{"compound": "K4PbGe3", "space_group": "#82", "method": "r²SCAN", "net magnetization [μ_B/atom]": 0.00}
{"compound": "Bi4In8Ga4O21", "space_group": "#8", "method": "GGA-PBEsol", "net magnetization [μ_B/atom]": 0.00}
{"compound": "TlCuO", "space_group": "#14", "method": "r2SCAN+U", "net magnetization [μ_B/atom]": 0.00}
{"compound": "SnTa2O6", "space_group": "P-31m", "method": "r2SCAN+rVV10", "net magnetization [μ_B/atom]": 0.00}
{"compound": "Lu3InO6", "space_group": "#148", "method": "r²SCAN", "net magnetization [μ_B/atom]": 0.00}
{"compound": "Mo2O5F2", "space_group": "Cm", "method": "r2SCAN+rVV10", "net magnetization [μ_B/atom]": 0.00}
{"compound": "YSc2Au6", "space_group": "#71", "method": "r²SCAN", "net magnetization [μ_B/atom]": 0.00}
{"compound": "In2TeSe4", "space_group": "#12", "method": "r2SCAN+rVV10", "net magnetization [μ_B/atom]": 0.00}
{"compound": "RbTi3Bi5", "space_group": "#191", "method": "r2SCAN+rVV10", "net magnetization [μ_B/atom]": 0.00}
{"compound": "Al4Si4C7", "space_group": "#164", "method": "HSE", "net magnetization [μ_B/atom]": 0.00}
{"compound": "TiMn20Si7", "space_group": "#148", "method": "r²SCAN", "net magnetization [μ_B/atom]": 0.14}
{"compound": "Mg3Ir4Al", "space_group": "#229", "method": "GGA-PBEsol", "net magnetization [μ_B/atom]": 0.00}